Calculated properties

With r2SCAN meta-GGA, we obtain for monoclinic ordered TiSi₀.₅Ge₀.₅ (C2/m, monoclinic) an a-axis lattice constant of 4.398 Å, a b of 3.667 Å, a unit cell dimension c of 7.569 Å, a density ρ of 5.360 g/cm3, an average nearest-neighbor distance of 2.611 Å and a conventional unit cell angle β of 94.44 °.

With r2SCAN meta-GGA, we obtain for a (001)-oriented slab of CuZr₂ (about 11 Å thick, with Al for the outermost Zr) a work function of 4.05 eV.